{"compound": "α-cristobalite SiO2(101) with 4.9 single silanols per nm²", "system": "surface O atom (bonded to H and Si, and to Ga of the adsorbate; donating an H bond to O; 0.1 Å below the adsorbate-free surface's top heavy atom) beside the adsorbed product of the step Ga-O-H* + Hf(NMe2)4 → Ga-O-Hf(NMe2)3* + HNMe2 (earlier: GaMe3 binds at O-H and loses Me as CH4, then H2O replaces the grafted group's Me with OH, releasing CH4 (twice)), coverage 0.61 per nm²", "method": "r2SCAN ΔSCF on r2SCAN+rVV10 geometries", "remark": "its lab check passed, but had no case like this; the product may have lower forms", "O 1s XPS peak position on a binding-energy scale zeroed at the adsorbate-free surface's vacuum level and calibrated with one measured line [eV]": 539.59, "O 1s binding energy shift relative to the substrate peak [eV]": 1.62, "O 1s core-level shift excluding final-state screening, relative to the same line of the substrate [eV]": 1.61, "core-hole screening contribution to the O 1s BE shift relative to the substrate signal [eV]": 0.01}
{"compound": "amorphous HfO2 with 6.7 OH per nm²", "system": "surface O atom (bonded to 4 Hf; 3.2 Å below the surface's top heavy atom; one of 2 alike)", "method": "r2SCAN ΔSCF on r2SCAN+rVV10 geometries", "remark": "its lab check passed, but had no case like this; one small patch, and a learned potential made the glass", "O 1s BE (vs. E_vac, one-point calibration to experiment) [eV]": 534.44, "O 1s binding energy shift relative to the substrate peak [eV]": 0.10, "O 1s core-level shift excluding final-state screening, relative to the same line of the substrate [eV]": 0.04, "core-hole screening contribution to the O 1s BE shift relative to the substrate signal [eV]": 0.06}
{"compound": "hydroxylated α-Al2O3(0001) (15.3 bridging OH/nm²)", "system": "surface O atom (bonded to H and 2 Al, and to Zr of the adsorbate; donating 2 H bonds to O; level with the adsorbate-free surface's top heavy atom; one of 3 alike) beside intact adsorbed ZrBr4, surface coverage 0.73 nm⁻²", "method": "HSE06 ΔSCF on r2SCAN+rVV10 geometries", "remark": "its lab check passed, but had no case like this", "O 1s XPS peak position on a binding-energy scale zeroed at the adsorbate-free surface's vacuum level and calibrated with one measured line [eV]": 536.03, "O 1s binding energy shift relative to the substrate peak [eV]": 1.87}